Computed values

Within AM05, BaSrBiInS5 (Cmc2_1) is found to have a m_h* (harmonic average over directions) of 0.812 m₀. Within B3PW91, Sr3Sc2O5Se (P4/mmm) (on the lattice of Sr3Sc2O5Te) is found to have a calculated direct band gap of 4.319 eV. BaMg2As2O8 (R-3) was studied in N12, where its calculated direct band gap equals 4.018 eV. Within rev-vdW-DF2, RbPBr6 (C2/m) (+3% biaxial strain in the (001) plane) (remark: without LO-TO splitting) is found to have a highest-frequency Γ mode without LO–TO splitting of 318 cm-1. BaMgGe (F-43m) was studied in SOGGA (remark: doubtful: it includes the strain energy of another functional's geometry), where its ΔH_mix relative to Mg2Ge (Fm-3m) and Ba2Ge (Fm-3m) equals -0.015 meV atom⁻¹. Within SOGGA, Mg7In (Fm-3m) is found to have a lowest zone-centre optic mode frequency (negative when imaginary) of 90.27 cm-1. Cu2InGaSe2Te2 (C2) (+3% biaxial strain in the (001) plane) was studied in r2SCAN meta-GGA, where its volume equals 27.0 A^3/atom. KNa2YCl6 (R3) was studied in r2SCAN meta-GGA, where its second-order elastic constant C33 equals 28.28 GPa, its second-order elastic constant C44 equals 9.61 GPa, its Poisson's ratio (Voigt–Reuss–Hill average) equals 0.324, its isotropic aggregate V_P equals 3.661 km/s, its v_t (polycrystal) equals 1.868 km/s and its Debye temperature derived from elastic moduli equals 204.8 K.